Simulation summary

Ga3AlN4 (Pm, #6), (013) surface by LDA -> γ_surf 2.21 J/m2
Al4SnO7 (C2/c, #15) by r2SCAN+rVV10 -> total magnetic moment per atom 0.00 μB/atom
Y3BiTe2 (Immm, #71), temperature: 1200 by PET-MAD -> thermal expansion anisotropy (α_max − α_min along the cell axes) from 300 K to 1200 K in MD with a universal potential 1.8 ppm/°C
MoPd3Pt3 (P63/m), (0001) surface by r2SCAN (remark: on (0001), S next to Mo, H to Pt, at a higher saddle than the lowest, with the bond at 1.60 Å) -> r²SCAN transition state energy for dissociative chemisorption of H2S -0.906 eV